Computed values

- MeSH adsorbed on Ru(0001), with a full layer of H in fcc hollows, adsorbed without dissociation, 0.99/nm²: r²SCAN+rVV10 shortest S(adsorbate)-Ru(surface) bond length 2.71 angstrom, largest Δr(S–C) upon adsorption -0.005 angstrom, largest Δr(S–H) upon adsorption 0.005 angstrom, largest Δr(C–H) upon adsorption 0.002 angstrom